First-principles data

Task: estimate the mBEEF result for Cd₄FeHf (F-43m) (remark: not the ground state).
Answer: DOS within ~0.2 eV of EF 0.548 states/eV per atom, spin polarization near the Fermi level 1.65 % and largest atomic spin magnetic moment 3.008 Bohr magnetons

Task: estimate the GGA-PBEsol result for Pt₃Rh₃IrFe₂ (Cm) ((010) biaxial strain, ε = +1%) (remark: not the ground state).
Answer: DOS within ~0.2 eV of EF 1.249 states/eV per atom, spin polarization near the Fermi level 5.12 %, largest atomic spin magnetic moment 2.920 Bohr magnetons, ΔE vs. the undeformed cell 3.000 meV atom⁻¹ and half-trace of the in-plane stress tensor (compression negative) 3.282 GPa

Q: What does r2SCAN+SOC give for Nb5Mo4 (P-3m1)?
A: The DOS within ~0.2 eV of EF is 0.623 states/eV per atom.

Task: estimate the HSE result for Mo3Pd (Pm-3n).
Answer: DOS within ~0.2 eV of EF 0.669 states/eV per atom

Task: estimate the MGGAC result for In₃Co₃Pd₂ (P-62m).
Answer: DOS within ~0.2 eV of EF 0.472 states/eV per atom, spin polarization near the Fermi level -33.01 % and largest atomic spin magnetic moment 1.780 Bohr magnetons

Q: What does LDA give for AuIn3Bi3 (I4mm) (remark: doubtful)?
A: The DOS within ~0.2 eV of EF is 0.446 states/eV per atom.

Q: What does vdW-DF-C09 give for CuNi₂Co₃ (P4mm)?
A: The DOS within ~0.2 eV of EF is 1.030 states/eV per atom, the spin polarization near the Fermi level is -65.19 % and the largest atomic spin magnetic moment is 1.562 Bohr magnetons.

Q: What does GGA-PBEsol give for Mg₃IrTa₄ (Pmmm) (remark: doubtful: it relaxed to a cell whose proportions differ from the given one's by over 8%)?
A: The DOS within ~0.2 eV of EF is 0.751 states/eV per atom, the G_VRH is 53.97 GPa, the Young's modulus E in the Hill approximation is 143.8 GPa, the VRH Poisson's ratio is 0.332, the longitudinal wave velocity of the polycrystalline aggregate is 4.239 km s⁻¹ and the isotropic aggregate VS is 2.126 km s⁻¹.